TiGe3S4Se4, freestanding sheet by PET-OMAD-S (machine-learned potential) (remark: doubtful: the cell and its end members may not have kept one structure) -> mixing enthalpy ΔH_mix with respect to TiSSe and GeSSe in the same 2D structure 32.31 meV atom⁻¹